{"formula": "hcp cobalt", "case": "migration of the Mo_{Co}–V_{Co} pair, path: the lowest for long-range travel", "xc": "PBEsol", "remark": "a rival form or path lies close; the same calculation in RPBE missed its lab check", "pressure derivative of the migration barrier, dE_m/dP [Å³]": 2.1, "biaxial strain sensitivity of the activation energy for migration, (001) plane, tension positive [meV/%]": -29, "lowest (signed) strain coefficient of the migration energy among orientations, under uniaxial tension along [100] [meV/%]": -48, "maximum strain derivative of the migration barrier over orientations, uniaxial stress along [100] (tensile strain positive) [meV/%]": 54}